Computed values

Experimentally, Si0.5Ge0.5 (alloy, amorphous) has an optical gap of 1.45 eV (film, hydrogenated a-Si,Ge:H, about 50 at.% Ge, glow discharge, Tauc plot). Calculations on monoclinic GeSi (Cm, #8) (at a pressure of 1 GPa) with PBEsol0 yield a calculated band gap of 1.6 eV.